First-principles data

180° (100) wall between ferroelectric domains of Pca21 orthorhombic HfO₂, with the tetragonal pattern reversed and the polar layers in register, at -1% biaxial strain across the polar axis / r²SCAN+rVV10 / mean Hf bond length inside a domain: 2.134 Å / mean bond distance around Hf atoms at the domain wall: 2.144 Å / mean Hf bond length at the transition state for domain-wall motion: 2.135 Å